compound & system & method & result \\
\hline
stepped silicon (001)-(2×1) surface, rebonded SB edge structure, all other surface sites capped by H & reaction Si(SiH3)4(g) → Si(SiH3)3* + SiH3* (dissociative adsorption) at two neighbouring rebonded atoms at a step's foot (bare Si and bare Si), 4.73 nm² cell & r2SCAN+rVV10 & ΔE$_{ZPE}$ of the intrinsic activation barrier (adsorbed state → TS) -0.03 eV; zero-point vibrational contribution to the energy of the activated complex, relative to the separated reactants -0.04 eV; ΔE$_{ZPE}$ of adsorption, prior to reaction -0.01 eV; ΔZPE of reaction (separated reactants → product) 0.02 eV \\
hydroxylated α-cristobalite SiO$_2$(101) with 4.9 single silanols per nm² & etch step (*CH2)2(*O)SiF + HF(g) → (*CH2)(*O)SiF2 + *CH3 (HF breaking the Si-C back bond; CH2 in place of two of the site's O neighbours), 1.63 nm² cell & r2SCAN+rVV10 & change in zero-point energy from the adsorbed state to the transition state -0.10 eV; zero-point contribution to the energy of the transition state above the separated reactants -0.03 eV; zero-point vibrational energy correction to the adsorption energy before reaction 0.08 eV; ΔZPE of reaction (separated reactants → product) 0.12 eV \\